[ωB97M-V//ωB97X-D3(BJ)] ionizing electron–Ru(C2H4)(CO)2 collision in the gas phase that yields the Ru(CO)2 cation, a neutral C2H4 fragment and 2 free electrons (remark: not checked against measurements; unsure, as CCSD(T) disagrees): thermodynamic energy threshold E_thr at 0 K = 8.71 eV
[ωB97M-V/SMD//B3LYP-D4] aqueous cleavage of the Si-O bond of SiF2-O in the ring SiF2O(SiH2O)4 (a cluster model of SiO2) by HF with H3O⁺, explicit solvation by 3 extra waters, 1 molar etchant in preassociated form, associative channel (remark: this method missed its lab check): Gibbs energy change ΔG for forming the prereaction complex from the separated reactants at 25 °C = 36.5 kJ/mol, ΔG at 25 °C from the separated reactants to the first transition state (Si–F bond formation with hydrogen transfer) = 53.5 kJ/mol, Gibbs free energy at 25 °C of adduct intermediate Int1 referenced to the infinitely separated reactants = 34.9 kJ/mol, Gibbs energy ΔG of the 2nd intermediate (addition complex) relative to the infinitely separated reactants at 25 °C = 47.0 kJ/mol, ΔG(separated reactants → product complex) at 25 °C = 28.7 kJ/mol